Computed values

Formula & System & Functional & Result & measured \\
\hline
WC-type molybdenum phosphide & under 2.5 GPa & DFT-PBEsol & relative volume change -1.043 % & - \\
cubic perovskite barium titanate & +2% strain along the [001] axis, no transverse cell relaxation & revPBE & electron effective mass m* 0.59 mₑ & unstrained BaTiO3 (P4mm): electron mass 6.5 m_e \\